{"formula": "Li2Cu2TeO6", "sg": "C2/m", "case": "Cd substituting for Li, 1 in 8", "xc": "r2SCAN meta-GGA", "substitution energy E_sub [eV]": 2.52}
{"formula": "Ag1 Fe2 Pd6", "sg": "C2/m", "xc": "DFT (PBEsol)", "bulk modulus [GPa]": 184}
{"formula": "cobaltite (CoAsS)", "case": "(010) surface, film thickness 16.5 Å", "xc": "r2SCAN meta-GGA", "γ_surf [J m-2]": 1.40}
{"formula": "Au5Zn2", "sg": "C2/c", "case": "(001) surface, 3.7 Å film", "xc": "HSE06 hybrid DFT", "calculated energy gap [eV]": 0.00}
{"formula": "Mg2CdZn4O7", "sg": "R3m", "case": "neutral Mg-on-Zn antisite (site 1 of 4), 42-atom cell, from the pure elements", "xc": "DFT (PBEsol)", "energy of formation [eV]": -2.42}
{"formula": "C1 Ge5 Si4", "sg": "Cm", "xc": "r2SCAN+SOC", "D(E) averaged from about 0.4 eV below to about 0.4 eV above E_F [states/eV per atom]": 0.059}
{"formula": "Au1 Ca3 Pt2", "sg": "Cmmm", "xc": "MACE-MPA-0 (machine-learned potential)", "lowest q = 0 optical phonon frequency ν_opt (minus sign if imaginary) [cm-1]": 29.48}
{"formula": "B2 S4 Sr1", "sg": "P2/m", "case": "As atom occupying a S lattice site (As_S) (site 1 of 2), 1/16 substitution", "xc": "HSE06 hybrid DFT", "a [Å]": 5.213, "cell parameter along the b axis [Å]": 10.28, "c lattice constant [Å]": 10.39, "average of the 2 shortest interatomic distances from the doping site [Å]": 2.075, "relative change in volume per atom [%]": 1.209}
{"formula": "C1 Fe3 Mg1", "sg": "Pm-3m", "xc": "mBEEF", "remark": "doubtful", "atomic volume [Å³ per atom]": 11.5}
{"formula": "Al1 S5 Te3 Zn7", "sg": "P1", "case": "close dopant pair", "xc": "B1WC", "calculated largest energy gap near the Fermi level [eV]": 1.158, "calculated E_LUMO − E_HOMO [eV]": 1.158}
{"formula": "Au1 Ga1 Zr1", "sg": "Pnma", "case": "(001) surface, film thickness 11.8 Å", "xc": "WC", "workfunction [eV]": 4.05}
{"formula": "Cr2 O6 Re1", "sg": "P42/mnm", "case": "(100) surface, film thickness 4.5 Å", "xc": "PBEsol+U", "largest on-site spin moment [Bohr magnetons]": 3.058}
{"formula": "Sr2AlGeAs", "sg": "P21/m", "xc": "optB88-vdW", "calculated minimum direct energy gap [eV]": 0.402}
{"formula": "Ba1 Co1 O2", "sg": "P3121", "case": "neutral Co vacancy (V_Co), 36 atoms/cell", "xc": "DFT (PBEsol)", "D(E) averaged from about 0.4 eV below to about 0.4 eV above E_F [states/eV per atom]": 0.555, "spin polarization near the Fermi level [%]": -72.01, "net spin magnetisation per cell [Bohr magnetons]": 26, "largest on-site spin moment [Bohr magnetons]": 2.396}
{"formula": "Be4FeSi", "sg": "F-43m", "case": "Ru substituting for Fe, 1 in 8", "xc": "r2SCAN meta-GGA", "substitution energy E_sub [eV]": -1.20}
{"formula": "PtGaGe", "sg": "F-43m", "case": "neutral Ga vacancy, 24-atom cell", "xc": "r2SCAN+D3(BJ)-ATM+SOC", "remark": "doubtful", "D(E) averaged from about 0.4 eV below to about 0.4 eV above E_F [states/eV per atom]": 0.390}
{"formula": "CaCoNiGe2", "sg": "I-4m2", "case": "Ir substituting for Co, 1 in 5", "xc": "HISS", "D(E) averaged from about 0.4 eV below to about 0.4 eV above E_F [states/eV per atom]": 0.288, "spin polarization near the Fermi level [%]": 17.10, "net spin magnetisation per cell [Bohr magnetons]": 7.345, "largest on-site spin moment [Bohr magnetons]": 1.759}
{"formula": "In4 S5 Sc2 Te3", "sg": "Pm", "xc": "r2SCAN+D3(BJ)", "formation enthalpy [eV per atom]": -1.02}
{"formula": "Ge4 Pd2 Sc3", "sg": "C2/m", "case": "Al atom occupying a Ge lattice site (Al_Ge) (9-fold site), 1/12 substitution", "xc": "HSE06 hybrid DFT", "substitution energy E_sub [eV]": 0.28}
{"formula": "Sb1 Sc1 Sr1", "sg": "I4/mmm", "xc": "rev-vdW-DF2", "D(E) averaged from about 0.4 eV below to about 0.4 eV above E_F [states/eV per atom]": 1.127}
{"formula": "S6 Se2 Sn3 Ti1", "sg": "R-3m", "xc": "PBE0", "calculated largest energy gap near the Fermi level [eV]": 1.707, "calculated E_LUMO − E_HOMO [eV]": 1.707}
{"formula": "Co2HfSi2", "sg": "I4/mmm", "case": "Ga substituting for Co, 1 in 10", "xc": "BEEF-vdW", "D(E) averaged from about 0.4 eV below to about 0.4 eV above E_F [states/eV per atom]": 0.583}
{"formula": "Co1 Nb2 Rh1", "sg": "P4/mmm", "xc": "r2SCAN meta-GGA", "a [Å]": 2.810, "c lattice constant [Å]": 7.467}
{"formula": "As3 Hf1 Ni4 P1 Ti1 Zr1", "sg": "Pm", "xc": "r2SCAN meta-GGA", "formation enthalpy [eV per atom]": -0.87}